r2SCAN+rVV10 run on clean strained-Si (001) surface (2×1, +1.5% in-plane strain), reaction Ga (adatom) + Si (top layer) → Ga (top layer) + Si (adatom) (incorporation of an adatom), cell cross-section 2.44 nm² parallel to the surface finished: average bond length between the Ga adatom and the host atoms = 2.60 Å, bond length averaged over the top-layer Ga atom's bonds to the host lattice = 2.39 Å